DFT results

r2SCAN+rVV10 predicts that the Ba3Ir4Sn4(310) surface (I-43m) has a γ_surf of 1.21 J/m2.

r²SCAN gives the (211) surface of Ir3Ge7 (Im-3m) a γ_surf of 0.94 J/m2.

r2SCAN+rVV10 predicts that the ThRh3B(111) surface (Pm-3m) has a γ_surf of 2.25 J/m2.

r²SCAN gives the ZrBe2(10-12) surface (P6/mmm) a γ_surf of 2.26 J/m2.

r2SCAN+rVV10 gives the (110) surface of YbGa5 (I4/mmm) (remark: perhaps lowered by a distortion) a γ_surf of 0.91 J/m2.

r²SCAN gives the BaScSnSe(010) surface (Cmcm) a γ_surf of 0.30 J/m2.

GGA-PBE gives the L12 Zr3Al(211) surface a γ_surf of 1.82 J/m2.

GGA-PBE predicts that the vanadium diantimonide(110) surface (I4/mcm) has a γ_surf of 0.53 J/m2.

GGA-PBE predicts that the BaY4In3Sn2(001) surface (P4/mmm) (different surface termination) has a γ_surf of 0.76 J/m2.

r²SCAN predicts that the (0001) surface of CaZnSi (P-6m2) (another cut) has a γ_surf of 1.23 J/m2.

r2SCAN+rVV10 gives the Ca2Tl3Bi3(112) surface (Pmmm) a γ_surf of 0.48 J/m2.

GGA-PBE predicts that the (001) surface of LaNi2P2 (I4/mmm) (no spin) has a γ_surf of 1.13 J/m2.

r2SCAN+rVV10 gives the CdZnSeS(10-14) surface (R3m) a γ_surf of 0.72 J/m2.

r²SCAN predicts that the La2CuSi2(010) surface (Cmcm) has a γ_surf of 0.55 J/m2.

r2SCAN+rVV10 gives the BaCeN2(10-11) surface (P63/mmc) (remark: perhaps lowered by a distortion) a γ_surf of 1.01 J/m2.

r2SCAN+rVV10 gives the Ce2ReN3(101) surface (Immm) a γ_surf of 2.10 J/m2.

r2SCAN+rVV10 gives the Zr3SnB(210) surface (Pm-3m) a γ_surf of 2.07 J/m2.

r²SCAN gives the YCu2PbP2(0001) surface (P-3m1) (different surface termination) a γ_surf of 0.49 J/m2.

r²SCAN gives the (10-13) surface of CaAlSi (P63/mmc) a γ_surf of 0.88 J/m2.

GGA-PBE predicts that the δ-AuSn(10-12) surface has a γ_surf of 0.56 J/m2.

r²SCAN gives the beryllium(10-10) surface (P63/mmc) a γ_surf of 1.97 J/m2. Measurements on Be (hcp, P63/mmc) find a mean surface energy of 1 J/m².

r²SCAN predicts that the (001) surface of Ba2RhTaO6 (P4/mmm) has a γ_surf of 1.32 J/m2.

r²SCAN gives the β-platinum dioxide(210) surface (remark: may be polar) a γ_surf of 1.83 J/m2.

GGA-PBE predicts that the MgCu2-type BaPt2(111) surface has a γ_surf of 0.78 J/m2.